Simulation summary

r2SCAN ΔSCF on r2SCAN+rVV10 geometries predicts that a surface Si atom (bonded to 2 Si, and to 2 Cl of the adsorbate; 1.2 Å above the adsorbate-free surface's top heavy atom) beside reacted Cl2 (split into 2 × Cl (on Si)) on Si(110) surface with each outermost Si atom capped by one H atom (coverage 0.80 × 10¹⁴ cm⁻²) (remark: other products may be lower) has a Si 2p3/2 core-level binding energy (CLBE, from the surface's pre-adsorption vacuum level, aligned to one measured peak) of 106.01 eV, a Si 2p3/2 relative binding energy (substrate line set to zero) of 2.13 eV, a Si 2p3/2 XPS shift due to initial-state effects, measured from the substrate's own peak of 1.52 eV and a core-hole screening contribution to the Si 2p3/2 BE shift relative to the substrate signal of 0.61 eV.
HSE06-D3(BJ)//r2SCAN+rVV10 gives the reaction Ca* + 2 HCl(g) + NH3(g) → Ca vacancy holding 2 H + CaCl2(NH3)(g) at a top Ca atom (originally bonded to 5 O) on (100)-oriented CaO with a clean surface (surface unit cell of 1.37 nm²) (remark: not checked against measurements) an overall reaction energy, normalized per atom removed of -0.76 eV.
detailed balance with unit sticking on RPBE//rev-vdW-DF2 predicts that SiH3I on a ScSi(010) surface terminated by both Sc and Si atoms (indexed with c < a < b) (remark: the same calculation in rev-vdW-DF2 missed its lab check on binding energies; a pose with a barely broken bond is lower; some starts fell apart, so it may be short-lived) has a log10 of the desorption rate constant in s⁻¹ at 200 °C of 5.5, a log10 of the desorption rate constant in s⁻¹ at 300 °C of 7.4 and a log10 of the desorption rate constant in s⁻¹ at 400 °C of 8.6.
PBEsol on r2SCAN geometries predicts that vacancy-mediated iridium diffusion in NbSi2 [#180] (at a Nb lattice site with a paired Nb vacancy, rich limits bounded by the pure elements or by spontaneously forming vacancies, no competing compounds included) (remark: the same calculation in r2SCAN missed its lab check; an upper bound; diffusion in real samples may be far faster) has an activation energy for diffusion including vacancy formation in the niobium-rich limit of 8.49 eV and an activation energy for diffusion including vacancy formation in the silicon-rich limit of 6.51 eV.
r2SCAN with a full core hole gives the mean spectrum of 8 random O atoms in amorphous indium gallium oxide with an atomic In:Ga ratio of 1:2 (pristine, quenched model 5, 1 eV broadening, energies calibrated against the measured ZnO peak) (remark: such values missed their lab check; a learned potential made the glass) an O K-edge absorption onset at a cross section of 0.25 Mb of 532.07 eV, a centre of gravity of the oxygen K-edge X-ray absorption spectrum over 528–548 eV of 538.52 eV, an energy position of peak 1 of 2 in the O K-edge X-ray absorption near-edge structure of 533.7 eV and an O K-edge XAS peak position (peak 2 of 2) of 537.3 eV.
HSE06 on r2SCAN geometries gives an O atom (bonded to 1 In, 1 Ga and 2 Zn; 2.51 Å from the defect) at an O vacancy with one H 2.9 Å away (charge -1; as H on metal; the missing O was bonded to 2 Ga and 1 Zn; the metals nearest to the vacant site are In at 2.1 Å, In at 2.1 Å, Zn at 2.2 Å, Zn at 3.3 Å and Ga at 3.4 Å) in amorphous In-Ga-Zn oxide (In:Ga:Zn = 2:1:2) (remark: such values missed their lab check; a learned potential made the glass; it may ionize in a larger cell; metals trap two of the electrons, and in HSE06 such forms are almost never as stable as charge +1; includes a lasting rearrangement of the glass) an electric quadrupole coupling constant C_Q of the O-17 nucleus of 4.27 MHz.
r²SCAN predicts that GaSb [#216] (under uniaxial strain perpendicular to (100), in-plane lattice parameters fixed) has a min. phonon freq. (27% tensile strain, small-supercell q-points, excl. Γ acoustic modes, imaginary if < 0) of 1.41 THz.
r2SCAN+rVV10 predicts that rock salt GaN with Be on 25% of the cation sites and Hf on 25% of the cation sites (stress-free, one quasi-random Ga24Be12Hf12N48 cell) has a volume per cation of 20.34 Å³.
HSE06 gives polar orthorhombic (Pca21) HfO2 with Y on 12.5% of the cation sites and compensating vacancies on 3.12% of the O sites, with the dopants filling adjacent cation planes in turn, normal to the polar phase's b axis (stress-free, Hf28Y4O62 cell) (remark: not checked against measurements) a Hill bulk modulus, BH of 202 GPa and a VRH shear modulus of 97 GPa.
B3LYP-D4/C-PCM gives the intermediate in the aqueous cleavage of the Si-Si bond of SiH-Si under the dimer of a nine-atom cage cut from Si(100) and capped with H (a cluster model of silicon) by HF2⁻ (3 further explicit waters, etchant at 1 mol/L, associative path; at this point: adduct) an internuclear distance of the scissile Si–Si bond to the leaving group of 2.471 angstrom, an internuclear separation R(Si–F) of the new bond of 1.937 angstrom and an angle of the new bond relative to the bond to the leaving group of 178 °.
HISS predicts that near-interfacial In_i defect in an a-Al2O3/a-InGa3Zn2O8 stack (5.7 Å into the amorphous InGa3Zn2O8 from interface 2, bonded to 6 O at charge +3, bonded to 1 In + 3 O at charge +1) (remark: one site in one model; one charge is only metastable; the glass itself may hold the carrier; not converged with the cell's size; the same calculation in HSE06 missed its lab check) has a (+3/+2) charge transition level above the VBM of amorphous InGa3Zn2O8 of 4.46 eV.
r2SCAN+rVV10 on r2SCAN geometries predicts that the recoil ejection of F from the surface of hydroxylated monoclinic HfO2(-111), with 2.3 terminal OH and 2.3 bridging OH per nm², then modified (OH replaced by F: 3.1 per nm²) (kick along the outward normal to the F atom, which has 2 F-Hf bonds to the surface and lies 0.81 Å below the highest atom, 1.31 nm² cell at 0 K) (remark: not checked against measurements) has an unrelaxed binding energy of F (cost of removal as a neutral atom, all atoms fixed) of 7.10 eV.
optB88-vdW//rev-vdW-DF2 gives the reaction CH3OH* + F* → CH3O* + HF* on Mo(321) precovered with 10.8 F per nm² (1.11 nm² cell) (remark: the same calculation in rev-vdW-DF2 missed its lab check on clean surfaces' barriers) an activation energy relative to the separately adsorbed reactants of 0.32 eV and an activation energy of the reverse reaction from the separately adsorbed products of 0.45 eV.
HSE06 on r2SCAN geometries gives an O atom (bonded to 2 Ga and 1 Zn at 1.85 to 1.94 Å) in amorphous gallium zinc oxide with an atomic Ga:Zn ratio of 2:1 (melt-quench model no. 4, without defects) (remark: such values missed their lab check; a learned potential made the glass) an electric quadrupole coupling constant C_Q of the O-17 nucleus of 5.84 MHz.
RPBE on r2SCAN geometries gives interstitial Ge in Mo2N [I41/amd] (remark: not checked against measurements; the host's order may not be its lowest; the perfect host can distort, which makes this less sure; a lower, disordered structure isn't counted) a Ge defect formation energy (reference: elemental bulk Ge) of 3.76 eV.
r²SCAN gives an isolated 0.72 nm thick (0001) slab of TaN [#187] (5-atomic-layer slab, Ta termination on both surfaces, ordered H overlayer adsorbed on the upper one at a coverage of 6.7 atoms/nm²) (remark: magnetic here, unlike the bulk, perhaps spuriously; functionals differ widely on its moments; not relaxed again in its lowest spin state; another spin state competes) a maximum magnetic moment per atomic site of 0.17 μB, a minimum local magnetic moment (negative if antiparallel to the largest) of 0.00 μB and a net total of the atom-resolved magnetic moments (11-atom cell) of 0.35 μB.
r²SCAN gives an O atom (bonded to 2 In and 2 Zn; 2.57 Å from the defect) at interstitial H (charge -1; as H on metal; nearest metals Zn at 1.9 Å, In at 1.9 Å, Zn at 2.2 Å, Zn at 2.5 Å and Zn at 3.2 Å) in amorphous In-Ga-Zn-O (In:Ga:Zn = 1:1:4) (remark: such values missed their lab check; a learned potential made the glass; usually not the lowest form at this charge; includes a lasting rearrangement of the glass; the sign means little, as η is near 1) an electric quadrupole coupling constant C_Q of the O-17 nucleus of 1.80 MHz and a ηQ of 0.90.
ωB97M-V//r2SCAN+rVV10 gives the reaction GeH4(g) + H* → GeH3* + H2(g) (exchange with a surface group; the molecule's H atom bonds to the surface group's H atom, and the rest of the molecule stays on the surface) at a surface N adatom on H-covered AlN(0001)-2×2 with N adatoms (1.00 nm² cell) (remark: not checked against measurements; the product isn't quite the equation's) an energy of the adsorbed products relative to the separated reactants, before desorption of 2.30 eV.
DD-r2SCAN + one-dimensional multiphonon theory with HSE06 coupling predicts that N_O in cubic In2O3 (overall spin moment 2 μB when the defect charge is +3, 1 μB when it is +2) (remark: from an extrapolated curve; such values missed their lab check badly, and real capture can be far faster) has an electron trapping cross-section at 300 K, direct multiphonon mechanism, trap charge +3 before capture of 1.2e-14 cm².
r2SCAN on r2SCAN+rVV10 geometries gives the adsorbed product of the step O-Sb(NMe2)2* + H2O → O-Sb(NMe2)(OH)* + HNMe2 (earlier: Sb(NMe2)3 binds at O-H and loses NMe2 as HNMe2) on α-cristobalite SiO2(101) with 4.9 single silanols per nm² (coverage 0.61 per nm²) (remark: the product may have lower forms) a change in the vacuum energy level from the adsorbate-free to the adsorbate-covered surface of -0.70 eV.
r2SCAN+rVV10 predicts that the band of the Si-N stretch of NH2 bonded to Hf and Si (3 modes per cell) at the reacting site before the step N-H* + N-Hf(NH2)3* → (N)2Hf(NH2)2* + NH3 (earlier: HfCl4 binds at N-H and loses Cl as HCl, then NH3 replaces the grafted group's Cl with NH2, releasing HCl (three times)) on β-Si3N4(0001) with 6.0 NH2/nm² and 6.0 NH/nm² (1.5 nm² supercell) (remark: not checked against measurements) has an out-of-plane IR intensity per cell of 17 km/mol.
transition-state theory with Eckart tunneling on r2SCAN-D4//ωB97X-D3(BJ) predicts that the gas-phase protolysis WO2ClI + HI → WO2I2 + HCl (remark: the same calculation in ωB97M-V missed its lab check on rates) has a common logarithm of the high-pressure limiting rate coefficient in cm³ molecule⁻¹ s⁻¹ at 100 °C of -21.1, a common logarithm of the high-pressure limiting rate coefficient in cm³ molecule⁻¹ s⁻¹ at 200 °C of -19.6, a common logarithm of the high-pressure limiting rate coefficient in cm³ molecule⁻¹ s⁻¹ at 300 °C of -18.5 and a common logarithm of the high-pressure limiting rate coefficient in cm³ molecule⁻¹ s⁻¹ at 400 °C of -17.8.
HSE06 gives the H-decorated V_N near the interface between SiO2 and the polar Al0.25Ga0.75N surfaces (1.3 Å inside Al0.25Ga0.75N from interface 1, where its (0001) metal face meets SiO2) (remark: one site in one model) a net magnetic moment (spin only) in charge state 0 of 0.00 μB, a nearest-neighbour distance of the H atom (H–Ga), q = 0 of 1.565 angstrom and an IAO atomic charge of H for the defect in charge state 0 of -0.15 e.
ωB97M-V/SMD//B3LYP-D4 with no outer waters predicts that the aqueous conversion of [Sr(C6H5O2)(H2O)7]⁺ (square antiprismatic, singlet, ligand bound by 1 phenolic O, protonated at phenolic O) to [Sr(C6H5O2)(H2O)5]⁺ (pentagonal bipyramidal, singlet, ligand bound by 1 phenolic O and 1 phenolic OH, protonated at coordinated phenolic O) (balanced by liquid water; ligand, in any protonation state: catecholate) (remark: not checked against measurements) has a change in standard Gibbs free energy at 25 °C of -2.5 kJ mol⁻¹.